Computed values

1. pre-abstraction complex for Al(C₂H₅)₃ + Br → Al(CH₃CH)(C₂H₅)₂ + HBr (gas phase), doublet spin state: PBE0-D3(BJ)//ωB97X-D3(BJ) (remark: not checked against measurements) ΔH(298 K) relative to separated reactants -185.3 kJ mol⁻¹
2. post-abstraction complex for Ga(C₂H₅)₃ + O → Ga(CH₃CH)(C₂H₅)₂ + OH (gas phase), spin triplet: PBE0-D3(BJ)//ωB97X-D3(BJ) (remark: not checked against measurements) ΔH(298 K) relative to separated reactants -224.2 kJ mol⁻¹
3. ligand-transfer intermediate in the gas-phase reaction CoCl₂ + AlI₃ → CoClI + AlClI₂, quartet, with both the old and the new bonds: PBE0-D3(BJ)//ωB97X-D3(BJ) (remark: not checked against measurements) ΔH(298 K) relative to separated reactants -164.8 kJ mol⁻¹
4. the reactant complex of the gas-phase protolysis In(CH3)3 + CH3CH2OH → In(CH3CH2O)(CH3)2 + CH4, singlet: PBE0-D3(BJ)//ωB97X-D3(BJ) (remark: not checked against measurements) ΔH(298 K) relative to separated reactants -45.1 kJ mol⁻¹